With DFT (r2SCAN), we obtain for CrZr<sub>2</sub>B<sub>6</sub> in P6/mmm, hexagonal a lightness (L*) of 74, a CIE a* of -2, a CIELAB b* (+ yellow, − blue) of 0.00 and a chroma (C*<sub>ab</sub>) of 2.

With r²SCAN+U, we obtain for Cr4V2O9 in P-3c1 a hull distance of 8 meV atom⁻¹ and a D<sub>calc</sub> of 5.09 g/cm^3.

Calculations on AgMgLa<sub>4</sub> in P4/mmm, tetragonal with DFT (r2SCAN) yield an ε<sub>2</sub> at 3 eV excluding the intraband (Drude) term of 8.1 and an ε<sub>2</sub> at 5 eV excluding the intraband (Drude) term of 3.7.

With DFT (r2SCAN), we obtain for Ir<sub>2</sub>Rh<sub>3</sub>Sr<sub>2</sub>B<sub>4</sub> in Fmmm, orthorhombic an E<sub>form</sub> of -0.66 eV atom⁻¹.

Calculations on GaMnCoSe<sub>4</sub> in P4<sub>1</sub>22, tetragonal with DFT (r2SCAN) yield a volume of 20.6 Å³/atom.

With r²SCAN+rVV10, we obtain for C<sub>4</sub>H<sub>10</sub>N<sub>4</sub>O<sub>6</sub> in P2<sub>1</sub>/c, monoclinic a N 2p orbital occupancy per atom of 4.2 and a DOS-weighted average of E − E<sub>VBM</sub> over occupied N 2p states of -4.71 eV.

Calculations on C2H9BKN in P21/c with r²SCAN+rVV10 yield an electron band mass of 0.82 m₀.

Calculations on UPb<sub>2</sub>Na<sub>2</sub>Se<sub>6</sub> in C2/m, monoclinic with r²SCAN+rVV10 yield a hull distance of 64 meV atom⁻¹, an E<sub>coh</sub> of 3.82 eV atom⁻¹, a D<sub>calc</sub> of 6.24 g/cm^3 and a ΔH<sub>f</sub> (incl. SOC) of -1.008 eV atom⁻¹.

With r²SCAN+rVV10, we obtain for SrLiSeI in R-3m, rhombohedral a volume of 30.7 Å³/atom.

With DFT (r2SCAN), we obtain for ScCo6Si6 in P6/mmm a C<sub>abs</sub>/V of a small sphere in water (400–700 nm) of 12 μm²/μm³ and a C<sub>abs</sub>/V of a small sphere in water (700–1350 nm) of 4.7 μm²/μm³.

With DFT (r2SCAN), we obtain for GaZnCuNi in P4mm, tetragonal an unscreened Drude plasma energy of 7.60 eV, a lowest bulk plasmon energy of 14.58 eV, a plasmonic quality factor −ε<sub>1</sub>/ε<sub>2</sub> at 633 nm of 0.59, a fraction of incident sunlight absorbed by an opaque specimen of 31 %, a light transmittance τ<sub>v</sub> of a 10 nm layer of 42 % and a width of the hyperbolic frequency range of 0.00 eV.

Calculations on GaFeMnV in F-43m, cubic with DFT (r2SCAN) yield a closest Mn–Ga contact distance of 2.59 Å and a closest V–Fe contact distance of 2.59 Å.

With r²SCAN+rVV10, we obtain for In<sub>2</sub>GeS in I-42d, tetragonal a linear pressure coefficient of E<sub>g</sub> of 91.9 meV/GPa, a calculated volumetric deformation potential of the energy gap of -5.00 eV, a calculated slope of the minimum direct gap vs. ln(V/V<sub>0</sub>) of -5.00 eV and a bulk modulus (K) of 54.4 GPa.

Calculations on CdAlBO4 in I-4 with DFT (r2SCAN) yield a closest B–O contact distance of 1.48 Å, a closest Al–O contact distance of 1.76 Å and a closest Cd–O contact distance of 2.22 Å.

With r²SCAN+rVV10 shifted to the HSE06 gap, we obtain for U<sub>2</sub>YTl<sub>3</sub>Se<sub>6</sub> in C2/m, monoclinic a n(589 nm) at 16° from the b axis of 2.45, a refractive index at 589 nm in a direction 18° from the a axis of 2.85 and a refractive index at 589 nm nearly normal to the ab plane of 3.10.

With r²SCAN+rVV10, we obtain for Sn<sub>2</sub>Ca<sub>6</sub>NSe in Fm-3m, cubic a Sn 5s orbital occupancy per atom of 1.7, a Sn 5s-band center vs. E<sub>F</sub> (occupied states) of -6.27 eV, a Sn 5p orbital occupancy per atom of 4.2, a Sn 5p-band center vs. E<sub>F</sub> (occupied states) of -0.74 eV, a N 2p orbital occupancy per atom of 4.9 and a N 2p-band center vs. E<sub>F</sub> (occupied states) of -2.22 eV.